First-principles data

Formula	Space group	Theory	Remark	Total magnetic moment per atom [μ_B/atom]
Hf2GeTe2	No. 62	r2SCAN+D4	-	0.00
Nb5MoC6	No. 63	DFT-r2SCAN	-	0.00
ordered In0.5Al0.5F3	No. 225	DFT-r2SCAN	-	0.00
BOI	No. 62	rev-vdW-DF2	-	0.00
NaRhS2	No. 164	DFT-r2SCAN	-	0.00
Gd2CrMo2O12	Pba2	DFT-r2SCAN	the magnetic order is undecided	0.00
CaGe3	No. 166	r2SCAN+rVV10	-	0.00
YMnSi	P4/nmm	DFT-r2SCAN	-	0.00
Zn8In7AlS16Cl8	P2	DFT-HSE06	-	0.00
MgRh2Pb2	No. 164	DFT-r2SCAN	-	0.00
ThTaN3	R3c	DFT-r2SCAN	-	0.00
MgZn2O3	No. 157	DFT-HSE06	-	0.00
HfTaMoPb	C2/m	DFT-PBEsol	-	0.00
La7O7(O3)(O2)3	No. 8	DFT-r2SCAN	the magnetic order is undecided	0.04
MnAuHg	No. 107	DFT-r2SCAN	-	1.49
Nd3Er4Pt3	P63mc	DFT-r2SCAN	4f moments left out	0.23